{"formula": "amorphous InGaZnO4 of low density (4.75 g/cm³)", "case": "Ga atom (bonded to 3 O and 1 H; to 4 O without the defect; 1.75 Å from the defect) at an O vacancy holding one H (charge +1; as H on metal; the missing O was bonded to 2 Ga and 1 Zn; nearest metals Ga at 1.7 Å, Ga at 1.9 Å, Zn at 2.3 Å, Ga at 3.6 Å and In at 3.8 Å)", "xc": "r²SCAN", "remark": "not checked against measurements; a learned potential made the glass; without the cell's charged background, about 0.2 eV higher per unit of positive charge; with the core hole its sign may differ", "Ga 1s BE shift (initial state only) vs. mean Ga BE of the defect-free film [eV]": 0.47, "Ga 1s BE shift (initial state only, same atom, defective minus pristine) [eV]": 0.83}